alpha-Al2O3 (R-3c, No. 167), Cr replacing Al (CrAl), charge -2, spin 5/2, about C3 symmetry, nucleus: Al with 6 O at 1.80 to 2.10 Å, 2.87 Å from the atom with the most spin, mean of 3 alike by HSE06 => local spin population from Voronoi analysis 0.007 electrons, d-projected spin magnetization within the atom's PAW sphere 0.002 electrons
wurtzite AlN (P6_3mc, No. 186), Ni replacing Al (NiAl), charge 0, spin 3/2, about C3v symmetry, nucleus: Ni with 4 N at 1.93 to 1.95 Å, part of the defect and with the most spin by PBEsol on HSE06 geometries => local spin population from Voronoi analysis 1.711 electrons
monoclinic HfO2 (P2_1/c, No. 14), Ca replacing Hf next to N replacing O (CaHf–NO), charge +1, spin 1, on the O site with 3 Hf at a mean 2.08 Å, about C1 symmetry, nucleus: Hf with 7 O at 2.06 to 2.30 Å and 1 N at 2.93 Å, 2.93 Å from the atom with the most spin by DD-PBE0 on HSE06 geometries => local spin population from Voronoi analysis 0.006 electrons
4H-SiC, interstitial Rh atom (Rh_{i}), 4H polytype, charge +2, spin 1/2, about Cs symmetry, nucleus: Si with 4 C at 1.86 to 1.88 Å, 4.05 Å from the atom with the most spin by HSE06 => local spin population from Voronoi analysis 0.036 electrons, integrated s spin density inside the atomic PAW sphere 0.007 electrons, net p-electron spin within the atom's projector augmented-wave sphere 0.022 electrons, d-projected spin magnetization within the atom's PAW sphere 0.002 electrons
diamond cubic Si, substitutional Pt next to substitutional Se (PtSi–SeSi), charge 0, spin 1, about C3v symmetry, nucleus: Se with 3 Si at 2.42 Å and 1 Pt at 2.50 Å, part of the defect, 2.5 Å from the atom with the most spin by PBEsol on HSE06 geometries (remark: the ground state is unsure; a mean over unlike nuclei or directions; not a gapped ground state in this method; sensitive to the k-mesh) => local spin population from Voronoi analysis 0.047 electrons
monoclinic Ga2O3, Mg replacing Ga next to a native Ga interstitial (Mg_{Ga}–Ga_{i}), charge +1, spin 1/2, on the Ga site with 6 O at a mean 2.00 Å, about C1 symmetry, nucleus: Mg with 6 O at 2.01 to 2.17 Å, part of the defect, 3.22 Å from the atom with the most spin by HSE06 (remark: this charge is never the stable one) => local spin population from Voronoi analysis 0.000 electrons
hafnon (HfSiO4), Ti replacing Hf (TiHf), charge -2, spin 1, about Cs symmetry, nucleus: Hf with 8 O at 2.06 to 2.36 Å, 3.51 Å from the atom with the most spin by r2SCAN on HSE06 geometries => local spin population from Voronoi analysis 0.007 electrons
rutile (TiO2), Tc replacing Ti (TcTi), charge -1, spin 1, about D2h symmetry, nucleus: Tc with 6 O at 2.00 to 2.05 Å, part of the defect and with the most spin by DD-PBE0 on HSE06 geometries => local spin population from Voronoi analysis 1.631 electrons
hexagonal La2O3 (P-3m1), F on O's site next to Ge on La's site, charge +1, spin 1/2, on the O site with 6 La at a mean 2.73 Å, about Cs symmetry, nucleus: La with 7 O at 2.36 to 2.78 Å, 3.92 Å from the atom with the most spin, mean of 2 alike by DD-PBE0 on HSE06 geometries (remark: this charge is never the stable one) => local spin population from Voronoi analysis 0.005 electrons
baddeleyite (ZrO2), Mn replacing Zr (MnZr), charge -2, spin 5/2, about C1 symmetry, nucleus: Mn with 7 O at 2.09 to 2.45 Å, part of the defect and with the most spin by DD-PBE0 on HSE06 geometries => local spin population from Voronoi analysis 4.647 electrons
β-Si3N4, interstitial Ir atom (Ir_{i}), charge 0, spin 1/2, about C1 symmetry, nucleus: Si with 4 N at 1.73 to 1.75 Å, 3.18 Å from the atom with the most spin by HSE06 => local spin population from Voronoi analysis 0.000 electrons
HfZrO4 (Pc), Y on Zr's site next to a vacancy of O, polar orthorhombic phase, Hf and Zr in alternate (001) planes, charge +2, spin 1/2, on the O site with 1 Hf and 2 Zr at a mean 2.11 Å, about C1 symmetry, nucleus: Hf with 7 O at 2.07 to 2.24 Å, 2.11 Å from the atom with the most spin by r2SCAN on HSE06 geometries => local spin population from Voronoi analysis -0.007 electrons